Calculated properties

DFT (PBEsol) gives a neutral Te vacancy (next to 3 In and 3 Y) in YIn3Te4 (R-3m) (32-atom cell) a density of states within about 0.4 eV of the Fermi energy of 0.352 states/eV per atom.

mBEEF gives a (1 0 0)-oriented surface of AsGaIn2Sb2 (I-4m2) (4.4 Å slab) a theoretical minimum direct band gap of 0.993 eV.

DFT-LDA predicts that ZrIr2Co (C2/m) has a density of states within about 0.4 eV of the Fermi energy of 1.037 states/eV per atom.

DFT (PBEsol) predicts that AlPtTh (P-62m) has an average volume per atom of 21 Å3/atom.

DFT (PBEsol) gives a (11-20)-oriented surface of In3Se (R-3m) (9.8 Å slab) a work function Φ of 4.0 eV.

HSE06 hybrid DFT gives a 2D sheet of F2O2W a valence band maximum below the vacuum level of 10.5 eV.

DFT-LDA gives a (110) surface slab of AgAuGaSc (approximately 9 Å thick) a density of states within about 0.2 eV of the Fermi energy of 0.534 states/eV per atom.

r2SCAN meta-GGA gives a (1 0 0)-oriented surface of TlSe-type STl (3.8 Å slab) a mean nearest-neighbour (NN) spacing of 2.729 Å, a film thickness (nucleus to nucleus) of 2.335 Å and a closest atom–atom distance of 2.571 Å.

HSE06 hybrid DFT gives a neutral vacancy on the Rh sublattice in MnO8Rh2Te (P2/m) (24-atom simulation cell, with respect to the elemental phases) (remark: doubtful: it includes the strain energy of another functional's geometry) a formation energy E_f of 5.5 eV.

HSE06 hybrid DFT predicts that AlCa2Sc2Zn7 (Pm) (widely separated impurity pair) (remark: doubtful: it includes the strain energy of another functional's geometry) has an energy change ΔE on forming the pair from isolated defects of -0.023 eV.

vdW-DF-cx predicts that the (100) surface of Cd4HgS4Te (Imm2) (6.4 Å film) has a theoretical band gap of 1.1 eV.

TASK predicts that the (100) surface of CaZn2AlSi (I-4m2) (10.0 Å film) has a density of states within about 0.2 eV of the Fermi energy of 0.264 states/eV per atom.

MS0 predicts that InGa2Te4 (I-4) has a density of states within about 0.4 eV of the Fermi energy of 0.477 states/eV per atom.

r2SCAN meta-GGA gives a (11-20)-oriented surface of GaMg4Pt2Si (P-6m2) (6.5 Å slab) a surface energy σ of 1.2 J m-2.

r2SCAN50 gives a neutral O vacancy (site 2 of 2) in ScZn2BiO6 (R3) (40-atom cell) a theoretical largest energy gap near the Fermi level of 4.397 eV and a theoretical E_gap (HOMO-LUMO) of 4.397 eV.

HSEsol gives the (010) surface of Na4TlI5 (Immm) (13.2 Å film) an EA of 2.0 eV.

DFT (PBEsol) predicts that Sc4SiZn3 (R-3m) has a density of states within about 0.2 eV of the Fermi energy of 0.689 states/eV per atom, an arithmetic mean of the Voigt and Reuss shear moduli of 48.14 GPa, a VRH-averaged elastic modulus E of 122.2 GPa, a C11 of 174.9 GPa, a C12 of 55.18 GPa and a C13 of 35.20 GPa.

r2SCAN+SOC predicts that a (1 1 0)-oriented surface of Ge2PdPt3 (Pmc2_1) (9.9 Å slab) (remark: doubtful: it includes the strain energy of another functional's geometry) has a surface energy σ of 1.3 J m-2.

rMS-RPBEl predicts that a (1 1 0)-oriented surface of FeInRh2 (Fm-3m) (8.7 Å slab) has a theoretical band gap of 0.0 eV.

r2SCAN meta-GGA predicts that Cd2S2Se3TeZn4 (C2) has a theoretical band gap of 0.6 eV.

SOGGA gives Co4Ge4V3W (Pm) (remark: doubtful: it includes the strain energy of another functional's geometry) an energy of mixing ΔE_mix (reference states: VCoGe and WCoGe, both in space group Pnma) of -5.573 meV per atom.

AM05 gives a Ga substitutional on Co (12-fold site) in Al5Co2 (P6_3/mmc) (site fraction 1/8) a density of states within about 0.4 eV of the Fermi energy of 0.358 states/eV per atom.

r2SCAN+D3(BJ) gives Se substituting for S (next to 1 Cd and 3 Mo) in Mo6CdS8 (R-3) (1 in 16) an energy of substitution of 0.7 eV.

MS-B86bl predicts that a (0 1 0)-oriented surface of As4Ca3Zn2 (C2/m) (8.2 Å slab) has an EA of 3.4 eV.